Computed values

crystal & space group & case & theory & remark & result & measured \\
\hline
Ni8GeSi3 & Pm, no. 6 & -2.4% uniaxial strain along [001] & PBE & doubtful & E_strain 4.022 meV/atom & - \\
titanium molybdenum nitride (TiMo3N4) & P2/m, no. 10 & - & WC & - & formation energy -1.13 eV per atom & - \\
Ga3As2Sb & Imm2 & -3% biaxial strain in the (100) plane & PBEsol & - & E_strain 19.64 meV/atom; average in-plane stress (tensile positive) -4.265 GPa & - \\
titanium (Ti) & Im-3m, no. 229 & - & PBEsol & - & ρ_calc 4.820 g/cm^3; average nearest-neighbor distance 2.777 angstrom; a 3.207 angstrom; average of the 8 shortest interatomic distances from the Ti site 2.777 angstrom & density 4.35 g/cm³ (β (bcc)), a = 3.307 Å (β) \\